At the PBE0-D3(BJ) level, the gas-phase reaction SrEt2 → SrEt + Et shows a Sr-C distance to the leaving ligand in the reactant of 2.483 Å, a total Wiberg-Mayer bond order to the leaving ligand of 0.42, a relaxed force constant of the bond that breaks of 106 N/m, a Bader charge on the leaving ligand in the reactant of -0.74 e and an electronic dissociation energy to unrelaxed fragments of 203 kJ/mol.